{"formula": "brookite TiO2 with 1 Zr for Ti in 16 formula units", "case": "stress-free, space group P1", "xc": "r²SCAN+rVV10", "remark": "not checked against measurements; the brookite cell's phonons weren't tested", "average distance from Ti to its bonded neighbors [angstrom]": 1.945, "effective coordination number of Ti": 5.8, "average distance from Zr to its bonded neighbors [angstrom]": 2.065, "effective coordination number of Zr": 5.9}